crystal; space group; case; method; remark; result
Mn3CuAl4; P4/mmm; neutral Mn on the Cu site (Mn_Cu), 32-site supercell; r2SCAN; -; "average displacement of first-nearest-neighbor atoms away from the defect site 0.003 Å; maximum displacement of a host atom from its unrelaxed position 0.051 Å"
Rb2NaAsF6; Fm-3m; -; sX-LDA; -; "calculated widest DOS gap near the Fermi level E_F 5.707 eV; calculated energy gap between occupied and unoccupied states 5.707 eV"
WVO4; Pbcn; (010) face, 11.0 Å thick; r2SCAN; not the ground state; maximum spin magnetic moment on a single atom 2.163 μ_B
IrRhAu4Zn10; Cmmm; -; PET-OMAD-S (machine-learned potential); -; "Voigt–Reuss–Hill shear modulus 44.25 GPa; Young's modulus (Voigt–Reuss–Hill average) 120.2 GPa; maximum phonon frequency at Γ (simulation cell) 212.6 cm^-1; energy of mixing ΔE_mix (reference states: IrAu2Zn5 and RhAu2Zn5, both in space group I4/mmm) 0.290 meV/atom; VRH Poisson's ratio 0.358; longitudinal wave speed c_L in a polycrystal 3.994 km s⁻¹"
HfNb2VC4; I4/mmm; (100) surface, 8.9 Å film; r2SCAN+SOC; doubtful: it includes the strain energy of another functional's geometry; surface energy per unit area 1.4 J m-2
KCN; Cc; (010) face, 8.7 Å thick; PBEsol; -; "average nearest-neighbor distance ⟨d_NN⟩ 1.703 Å; vertical distance between the film's topmost and bottommost nuclei 6.680 Å; minimum interatomic distance 1.174 Å"
D022 TaAl3; -; Au replacing Al (Au_Al) (site 1 of 2), 1/27 substitution; r2SCAN; -; substitution energy E_sub 0.7 eV
Pb4S3Se; Pmmm; Te replacing Se (Te_Se), 1/4 substitution; HSE06; doubtful: it includes the strain energy of another functional's geometry; substitution energy E_sub 0.6 eV